Simulation summary

[HSE06] C10H10CoI (space group Cmcm): theoretical smallest direct gap = 2.82 eV, theoretical Eg^SOC = 2.55 eV, theoretical minimum direct band gap with spin-orbit coupling = 2.55 eV
[r2SCAN] AgGaO(SeO4) (space group C2/c): elastic stiffness C11 = 105 GPa, elastic stiffness C12 = 58.3 GPa, elastic stiffness C13 = 54.9 GPa, elastic stiffness C22 = 172 GPa, elastic stiffness C23 = 78.9 GPa, elastic stiffness C33 = 204 GPa
[r²SCAN+U] ZnMnF5 (space group C2/c): separation of the two highest valence bands in the VBM spin channel = 0.00 eV
[r²SCAN+rVV10] NbS2 (niobium disulphide) (space group P63mc): mean atoms-in-molecules (AIM) charge on Nb = 1.73 e, mean atoms-in-molecules (AIM) charge on S = -0.87 e
[r2SCAN] V12Al3C8 (space group P63/mcm): product of resistivity and electron mean free path along the least favourable axis = 81.5 ×10⁻¹⁶ Ω m²
[r2SCAN] BaCuSn4 (space group Cmcm): interband part of Im ε(ω) at a photon energy of 0.5 eV = 147, interband part of Im ε(ω) at a photon energy of 0.75 eV = 81, interband part of Im ε(ω) at a photon energy of 1 eV = 54, interband part of Im ε(ω) at a photon energy of 1.25 eV = 38, interband part of Im ε(ω) at a photon energy of 1.5 eV = 28, interband part of Im ε(ω) at a photon energy of 2 eV = 19
[r²SCAN+rVV10] Ba2Cu2ThTe5 (space group C2/m): average Bader volume per Ba atom = 28.1 Å^3, average Bader volume per Cu atom = 16.3 Å^3, average Bader volume per Th atom = 23.4 Å^3, average Bader volume per Te atom = 40.6 Å^3
[r2SCAN] LaPd2PtSi (space group I4mm): mean atoms-in-molecules (AIM) charge on La = 1.67 e, mean atoms-in-molecules (AIM) charge on Pd = -0.59 e, mean atoms-in-molecules (AIM) charge on Pt = -1.34 e, mean atoms-in-molecules (AIM) charge on Si = 0.85 e
[r2SCAN] Co4Zn (space group I4/m): local magnetic moment on Co = 1.86 μ_B, local magnetic moment on Zn = -0.05 μ_B
[r2SCAN] Rh2CrGe (space group Fm-3m): bare intraband plasma frequency ħω_p = 3.11 eV, first (lowest) plasmon energy = 16.08 eV, solar absorptance at zero transmittance = 49 %, T_lum (film thickness 10 nm) = 21 %, interband ε2 averaged over 800–2500 nm = 29
[r2SCAN] SrAgAu2In (space group I-4m2): Sr 4d PDOS at EF (states/eV/Sr atom) = 0.32, Ag 4d PDOS at EF (states/eV/Ag atom) = 0.037, Au 5d PDOS at EF (states/eV/Au atom) = 0.064, In 5s PDOS at EF (states/eV/In atom) = 0.091, In 5p PDOS at EF (states/eV/In atom) = 0.57
[r2SCAN] Hf3Rh5 (space group Pbam): bare intraband plasma frequency ħω_p = 3.04 eV, minimum unscreened ħω_p over polarizations = 2.81 eV, first (lowest) plasmon energy = 12.17 eV, solar absorptance at zero transmittance = 44 %, T_lum (film thickness 10 nm) = 21 %, width of the hyperbolic region = 0.00 eV